Calculated properties

thermal ALD of CoSi2 on Co/Si-terminated CoSi2(110) from CoH(PF3)4, then SiH4 (doses: 10 Pa for 2 s then 100 Pa for 10 s, with 5 s purges) was studied in a mean-field microkinetic model on RPBE//rev-vdW-DF2 (worse than guessing on published processes) (remark: this model missed its lab check; growth from the precursor alone may be false; some by-products' volatility is assumed; no growth of CoSi2; that may be false, as this functional puts deposition too far uphill; not yet steady), where its net Co growth per cycle (100 °C) equals 0.00 atoms/nm² and its net Si growth per cycle (100 °C) equals 0.0081 atoms/nm².
Rh migration by the vacancy mechanism in NiSi2 (space group Fm-3m) (on Si's site, paired with a vacancy of Si) was studied in RPBE on r2SCAN geometries (remark: the same calculation in r2SCAN missed its lab check; a lower, disordered structure isn't counted; may not be converged with the cell's size; an upper bound), where its activation energy of diffusion at a fixed vacancy concentration equals 1.53 eV.
Hf(NEtMe)4 adsorbed on Si0.5Ge0.5(100), with OH on each dimer's Si and H on its Ge, on alternate sides of the row (non-dissociative adsorption, θ = 0.41 nm⁻²) was studied in RPBE-D3//r2SCAN+rVV10 (remark: not checked against measurements; one random arrangement of the alloy; at best metastable, as a reacted form is lower in r2SCAN+rVV10), where its adsorption energy (negative if bound) equals -0.96 eV.
one Nb atom on suspended single-layer 1H-WSe2 with one O substituting for Se on the upper side was studied in RPBE on r2SCAN+rVV10 geometries (remark: the same calculation in r2SCAN+rVV10 missed its lab check; at its deepest site the atom has taken the place of one W, which it pushed off; a lower state that displaces an atom of the sheet isn't counted), where its binding energy (at its deepest site, against the free atom, positive if bound) equals 2.46 eV and its energy relative to an adatom on the pristine sheet (at its deepest site) equals -1.24 eV.
Within ωB97X-D3(BJ), the transition state of the gas-phase protolysis MoCp2Cl2 + HCOOH → Mo(HCOO)Cp2Cl + HCl (on the singlet potential energy surface) (remark: spin-contaminated) is found to have a Mo-Cl distance (breaking bond) of 3.76 Å, a Mo-Cl Mayer bond order (breaking bond) of 0.11, a H-O distance (breaking bond) of 1.02 Å, a H-O Mayer bond order (breaking bond) of 0.80, a Mo-O distance (forming bond) of 3.88 Å and a Mo-O Mayer bond order (forming bond) of 0.00.
Within PBEsol on HSE06 geometries, the scandium-vacancy pair (ScAl–VN) in wurtzite AlN (charge -2, spin 1/2, about C1 symmetry, nucleus: Al with 3 N at 1.95 to 1.97 Å, 2.81 Å from the atom with the most spin) is found to have a quadrupole coupling eQVzz/h of ²⁷Al of -7.27 MHz and a net spin on the atom (in its Voronoi cell) of 0.122 electrons.
The etch step CH3Cl(g) → CH3 (on 1 S) + Cl (on 1 Zn) (CH3Cl breaking its C-Cl bond) on adsorbate-free zinc-blende ZnS(110) surface (surface unit cell of 1.22 nm²) was studied in HSE06-D3(BJ)//r2SCAN+rVV10 (remark: not checked against measurements), where its activation barrier (from the adsorbed state) equals 1.11 eV, its transition-state energy (relative to the separated reactants) equals 0.51 eV, its reverse barrier equals 1.15 eV and its overall barrier (largest rise from any state to a later one) equals 1.11 eV.
Selenium incorporated on the oxygen sublattice (SeO) in alpha-Al2O3 (most favourable atomic arrangement for each defect charge) was studied in DD-r2SCAN (remark: not checked against measurements), where its lowest principal value of the elastic dipole (positive if it expands the crystal) (charge 0) equals 21.4 eV, its middle principal value of the elastic dipole (positive if it expands the crystal) (charge 0) equals 30.7 eV and its highest principal value of the elastic dipole (positive if it expands the crystal) (charge 0) equals 41.6 eV.
the reaction MoO2(acac)2* → MoO2(acac)* + acac* on Mo(321) precovered with 5.4 CH3 per nm² (1.67 nm² cell, acac: acetylacetonate) was studied in harmonic transition-state theory on r2SCAN+rVV10//rev-vdW-DF2 (remark: the same calculation in rev-vdW-DF2 missed its lab check on clean surfaces' barriers; the barrier may be far too high, as the path may not begin at the reactant's lowest pose; the layer rearranges into a higher form than its reference, and a lower one may exist; the search may have missed a lower arrangement of the layer; DFT didn't follow the whole path; may be too fast, as any rise to the separated fragments isn't counted), where its log10 of the reaction probability per collision from the gas (300 °C, if the layer doesn't block it) equals 0.0.
the reactant complex of the gas-phase abstraction Ru(Me-amd)2(CO)2 + OH → Ru(CH3NC(CH3)NCH2)(Me-amd)(CO)2 + H2O (doublet; Me-amd: N,N'-dimethylacetamidinate) was studied in ωB97X-D3(BJ), where its entropy at 298 K and 1 bar relative to the separated reactants equals -129.8 J/(mol K), its N-O distance (additional bond between the two reactants) equals 2.28 Å, its N-O Mayer bond order (additional bond between the two reactants) equals 0.27, its total Hirshfeld charge on the first reactant's atoms equals 0.16 e and its net spin population on the first reactant's atoms equals 0.26.
Within r2SCAN+rVV10, the reaction SiH2Cl* → SiH2* + Cl* (decomposition of an adsorbed fragment; the group's Cl moves to a surface Ge atom that is bonded to its site, and its Si atom bonds to a surface Ge atom that is bonded to its site) at neighbouring atoms of two dimers in one row (Ge-SiH2Cl and Ge-Cl) on clean Ge(001)-(2×1) apart from the reaction site (surface cell area 2.56 nm²) (remark: this method missed its lab check on barriers; the reference surface relaxed to a lower form) is found to have an activation barrier of 0.77 eV.
Within PBEsol on rescaled r2SCAN geometries, a free-standing 0.73 nm thick (100) film of PtAl (space group P213) (6 atomic layers, both faces Al/Pt-terminated and cut 0.92 Å above the next Al/Pt layer, with 4.2 F atoms/nm² adsorbed in an ordered layer on the top face, 300 K, current along the less conductive in-plane <100> axis) (remark: not checked against measurements) is found to have a ballistic conductance per width (Fermi level shifted by -0.2 eV) of 3.23 G₀/nm, a ballistic conductance per width (Fermi level shifted by -0.1 eV) of 3.12 G₀/nm, a ballistic conductance per width (Fermi level shifted by +0.1 eV) of 3.79 G₀/nm and a ballistic conductance per width (Fermi level shifted by +0.2 eV) of 4.60 G₀/nm.